DFT results

With HSE06, we obtain for NiHf [P2_1/m] a DOS near EF (about ±0.2 eV) of 0.445 states/eV per atom and an avg. Fermi velocity vF of 3.774 10⁵ m/s.

With HSE06, we obtain for Ni2AuZn [Cmmm] (remark: without LO-TO splitting) a highest-frequency Γ mode without LO–TO splitting of 257 cm-1.